Formula	System	Method	Remark	⁷¹Ga quadrupolar coupling constant C_Q [MHz]
amorphous InGaZnO4	Ga atom (bonded to 4 O at 1.80 to 1.90 Å), defect-free, quenched sample 2	LAK on r2SCAN geometries	such values missed their lab check; a learned potential made the glass	17.4